{"formula": "3C-silicon carbide", "case": "Gd_Si center", "xc": "HSE", "remark": "not checked against measurements; 4f levels left out", "(+/0) level relative to the valence band maximum [eV]": 0.36, "(+/0) level's depth below the conduction band minimum [eV]": 1.86, "(0/−) level relative to the valence band maximum [eV]": 1.00, "(0/−) level's depth below the conduction band minimum [eV]": 1.22}